Computed values

P42/mnm TiO2(100) on Pa-3 ZnSe2(100); r²SCAN+rVV10 with HSE06 band edges; VBM of TiO2 relative to ZnSe2: -2.52 eV; CBM of TiO2 relative to ZnSe2: -0.80 eV
cubic AlAs (100)/tetragonal ZnSiAs2 (100) junction, coincidence cell 4; DFT-HSE06 (remark: not checked against measurements); VBM of AlAs relative to ZnSiAs2: -0.35 eV; CBM of AlAs relative to ZnSiAs2: -0.06 eV
tetragonal ZnSnP2 (110)/B3 BeTe (110) junction; DFT-HSE06 (remark: not checked against measurements); VBM of ZnSnP2 relative to BeTe: -0.18 eV; CBM of ZnSnP2 relative to BeTe: -0.83 eV
P42/mnm ZnSb2O6(101) on P3221 SiO2(10-10); r²SCAN+rVV10 with HSE06 band edges; VBM of ZnSb2O6 relative to SiO2: 0.62 eV; CBM of ZnSb2O6 relative to SiO2: -4.44 eV